r2SCAN meta-GGA run on an O vacancy near the interface of amorphous Al2O3 on amorphous SiO2, 0.9 Å into the amorphous SiO2 from interface 1, total charge 0, reaction: Si-Si + H2O → Si-OH + H-Si (remark: one path at one site in one model; an end point may not be fully relaxed; more than one step, with one saddle converged; the path dips below its end; the products have a lower arrangement; only H's modes are counted; not checked against measurements) finished: vibrational zero-point term in the forward activation barrier for ¹H = -0.157 eV, zero-point energy of the transition state minus that of the reactant state, with deuterium = -0.111 eV, zero-point contribution to the barrier of the back reaction with hydrogen = -0.092 eV, zero-point energy correction to the reverse barrier for deuterium = -0.065 eV, zero-point energy of the products minus that of the reactants, with hydrogen = -0.065 eV, change in reaction energy due to zero-point energy, deuterated = -0.046 eV